{"compound": "glassy InGaZnO₄", "system": "H atom (neighbours Zn at 1.67 Å (which has 3 O), Zn at 1.73 Å (3 O); nearest O at 2.47 and 2.55 Å) at interstitial H (charge -1; as H on metal; nearest metals Zn at 1.7 Å, Zn at 1.7 Å, Zn at 2.6 Å, Zn at 2.8 Å and Zn at 3.3 Å)", "method": "r2SCAN meta-GGA", "remark": "such values missed their lab check, which had only other elements; a learned potential made the glass; usually not the lowest form at this charge; includes a lasting rearrangement of the glass", "quadrupole coupling C_Q of ²H [MHz]": 0.070, "field-gradient asymmetry η": 0.16}